First-principles data

According to r2SCAN with HSE06 band edges, substitutional Se on the F site (Se_F) in alpha-CaF2 (remark: a charge may not be stable; the host's gap may be too narrow; this method missed its lab check) has a (+2/+1) charge transition level above the VBM of 2.94 eV and a (+2/+1) charge transition level below the CBM of 6.50 eV.

At the DD-RSH-CAM level, substitutional Sn on the Bi site (Sn_Bi) in tellurobismuthite (Bi2Te3) (remark: spin-orbit coupling matters here, and is left out; may be too deep; this method missed its lab check) shows a (0/-1) charge transition level above the VBM of 0.12 eV and a (0/-1) charge transition level below the CBM of 0.58 eV.

At the G0W0@r2SCAN + r2SCAN+rVV10 relaxation energies level, a Pd interstitial (Pd_i) in orthorhombic GeSe (remark: a lower state may be missing; less sure for a partly filled d or f shell; a charge may not be stable; not converged with the cell's size; not checked against measurements) shows a (+2/+1) charge transition level above the VBM of 0.22 eV and a (+1/0) charge transition level above the VBM of 0.36 eV.

At the HISS level, Sc on Hf's site next to a vacancy of O in HfZrO4 in Pc (on the O site with 2 Hf + 1 Zr neighbours at a mean 2.11 Å, net spin 1 μB at charge -2 and 0 μB at charge -3, in a metastable form at charge -2) (remark: the pair isn't bound at some charges; this method missed its lab check) shows a (-2/-3) charge transition level above the VBM of 5.90 eV and a (-2/-3) charge transition level below the CBM of 0.59 eV.

At the DFT (r2SCAN) level, the Fe-vacancy pair (Fe_Ga–V_N) in wurtzite GaN in P63mc, hexagonal (net spin moment: 5 μB for charge +3, 4 μB for charge +2, metastable defect configuration for charge +3) (remark: one charge would lose its carrier to a band; this method missed its lab check) shows a (+3/+2) charge transition level above the VBM of -0.62 eV and a (+3/+2) charge transition level below the CBM of 2.98 eV.

At the r2SCAN+rVV10 on r2SCAN geometries level, an extra Au atom in organosilicate glass (SiCOH) with CH2 as a quarter of its bridges (mean over cells' lowest sites) (remark: not checked against measurements; the glass is a bond-switching model) shows a (+1/-1) charge transition level above the VBM of 2.31 eV.

At the hybrid DFT (HSE06) level, substitutional Re on the Pb site (Re_Pb) in orthorhombic PbZrO3 (4h Wyckoff site, 8 O neighbours, mean distance 2.73 Å) (remark: spin-orbit coupling matters here, and is left out; less sure for a partly filled d or f shell; an unsure finite-size correction; the host's gap is unsure) shows a (+5/+4) charge transition level above the VBM of 1.30 eV and a (+5/+4) charge transition level below the CBM of 2.63 eV.

According to DD-RSH-CAM, substitutional Bi on the Sc site (Bi_Sc) in ScAl7N8 in Cm, monoclinic (atomically ordered alloy) (remark: spin-orbit coupling matters here, and is left out; a charge may not be stable) has a (0/-1) charge transition level above the VBM of 5.41 eV, a (0/-1) charge transition level below the CBM of 0.60 eV, a (-1/-2) charge transition level above the VBM of 5.62 eV and a (-1/-2) charge transition level below the CBM of 0.39 eV.

At the DFT (r2SCAN) level, Bi on Si's site next to Se on Si's site in diamond cubic Si in Fd-3m (net spin 0 μB at charge +1 and 1 μB at charge 0) (remark: it has rearranged away from the named sites; this method missed its lab check) shows a (+1/0) charge transition level above the VBM of 0.66 eV and a (+1/0) charge transition level below the CBM of 0.12 eV.

According to hybrid DFT (HSE06), Pd on Ge's site in cristobalite-like GeSe2 in I-42d (remark: less sure for a partly filled d or f shell; a charge may not be stable; the host's gap may be too narrow) has a (+2/0) charge transition level above the VBM of 0.28 eV, a (+2/0) charge transition level below the CBM of 2.17 eV, a (-2/-3) charge transition level above the VBM of 2.42 eV and a (-2/-3) charge transition level below the CBM of 0.02 eV.

At the G0W0@r2SCAN + r2SCAN+rVV10 relaxation energies level, interstitial As in Mg3CdTe4 in P-43m (an ordered alloy) (remark: a lower state may be missing; the guest may have taken a host atom's site; spin-orbit coupling matters here, and is left out; an unsure finite-size correction; the host's gap may be too narrow; not converged with the cell's size; not checked against measurements) shows a (+3/+1) charge transition level above the VBM of 0.68 eV.

According to DFT (r2SCAN), Al on the N site (Al_N) in wurtzite AlN (total magnetization (μB): 1 for q = -1, 0 for q = -2) (remark: this method missed its lab check) has a (-1/-2) charge transition level above the VBM of 4.17 eV and a (-1/-2) charge transition level below the CBM of 0.74 eV.